[vdW-DF-cx] CaMgO₁₀V₄ in Amm2: largest single-site spin moment (m_max) = 0.996 μ_B
[DFT (r2SCAN)] Pt7Ni4 in P-1 (remark: doubtful: it includes the strain energy of another functional's geometry): E_form = -0.1 eV/atom
[PBEsol+DMFT] Co₃Ga₂In₂ in R-3m: largest screened d-shell local moment in the paramagnetic phase = 0.270 μ_B, largest instantaneous d-shell moment m_inst = 1.400 μ_B, mass enhancement m*/m = 1.518
[DFT (PBEsol)] Co₄PtRh₃ in R3m, 10 GPa: mean density of states in a window of roughly ±0.2 eV centred on EF = 1.229 states/eV per atom, degree of spin polarisation around EF = -16.04 %, largest single-site spin moment (m_max) = 1.758 μ_B
[SevenNet-l3i5 (machine-learned potential)] AgPd₈ in I4/mmm, (001) in-plane biaxial strain of +3.6%, no out-of-plane cell relaxation: strain-induced change in total energy = 36.75 meV atom⁻¹, ⟨σ∥⟩ (tension positive) = 9.343 GPa
[DFT (r2SCAN)] Ti4GeN2 in Cmcm, -1.5% uniaxial strain along [100]: largest Ti–ligand distance in the first coordination shell = 2.189 angstrom, average lateral strain = 0.476 %
[DFT (r2SCAN)] GePb₇Sn₈ in P-4, (110) in-plane biaxial strain of -2.4%, no out-of-plane cell relaxation (remark: doubtful): strain-induced change in total energy = 12.31 meV atom⁻¹
[DFT (PBEsol)] CrO₆RbTe in P312, 5 GPa: largest single-site spin moment (m_max) = 0.974 μ_B, spin-orbit-induced magnetic anisotropy energy (positive for an easy axis) = -0.011 meV atom⁻¹, E_MCA/V (easy axis positive) = -0.124 MJ/m³, orbital magnetic moment of the most magnetic element = -0.004 μ_B